Calculations on MnCo3Ga2 [#65] with SevenNet-0 (machine-learned potential) yield a wavenumber of the lowest-lying optical phonon at the Brillouin zone centre (negative if imaginary) of 87.96 cm-1.